Simulation summary

Al₃Ni₂Pd [#123], (101) surface plane, 13.8 Å thick film; optB86b-vdW; WF 4.55 eV
Pt₅Rh₄Zn [#123], (101) surface plane, 10.8 Å thick film; MACE-MPA-0 (machine-learned potential); surface formation energy 1.99 J/m^2